hybrid DFT (HSE06) run on orthorhombic ordered Zn0.5Hg0.5S0.5Te0.5 (Pmm2) finished: theoretical electronic band gap = 0.54 eV
HISS run on hexagonal SrAuSb (P-6m2) finished: theoretical electronic band gap = 0.00 eV